* N at the (20-21)[1-210] symmetric tilt grain boundary in hcp Ru, one solute atom per 0.72 nm²: r2SCAN meta-GGA (remark: not checked against measurements; the host has moments that may be an artifact) surface segregation energy from an interstitial site in bulk Ru, solute at its most stable site on either fracture surface (negative if bound) -2.91 eV
* H at the Ru(0001)/bcc Ta(110) coincidence interface, 0.76 nm² of interface per solute atom, supercell with 6:5 surface cells, rotation angle 19.5°, in-plane strains in Ta of 0.2% and -1.8%: r2SCAN meta-GGA (remark: not checked against measurements; an idealized interface, with no sites tried inside the Ta; the conductor would break within itself first) free-surface segregation energy from an interstitial site in bulk Ru (negative if bound) (solute on the Ta fracture surface) -1.38 eV
* boron at the coincidence-lattice interface between Ru(0001) and the Ta-terminated (0001) face of WC-type TaN, 1 solute per 1.01 nm², 16:13 surface unit cell match, twist angle 13.9°, TaN strain 2.2% and 2.2%: r2SCAN meta-GGA (remark: not checked against measurements; an idealized interface, with no sites tried inside the TaN; the host has moments that may be an artifact; the conductor would break within itself first) energy to move a solute from an interstitial site in bulk Ru to the TaN fracture surface (negative if bound) -1.38 eV
* O at the coincidence interface of Ru(0001) with two sheets of graphene, one solute atom per 0.82 nm², matched at 13:16 surface cells, rotated by 13.9°, graphene strained by -1% and -1%: r²SCAN+rVV10 (remark: not checked against measurements; an idealized interface, with no sites tried inside the graphene) free-surface segregation energy from an interstitial site in bulk Ru (negative if bound) (solute on the graphene fracture surface) -0.08 eV
* H at the coincidence interface of Ru(0001) with N-terminated TiN(111), one solute atom per 1.01 nm², matched at 16:13 surface cells, rotated by 13.9°, TiN strained by 0.3% and 0.3%: r2SCAN meta-GGA (remark: not checked against measurements; an idealized interface, with no sites tried inside the TiN) free-surface segregation energy (interstitial, bulk Ru reference, solute on the Ru fracture face, negative = binding) -0.95 eV
* N at the coincidence interface of Ru(0001) with N-terminated wurtzite AlN(000-1), 1 solute per 0.76 nm², 4:3 surface unit cell match, twist angle 30°, AlN strain 0.5% and 0.5%: r2SCAN meta-GGA (remark: not checked against measurements; an idealized interface, with no sites tried inside the AlN) free-surface segregation energy (interstitial, bulk Ru reference, solute on the Ru fracture face, negative = binding) -3.11 eV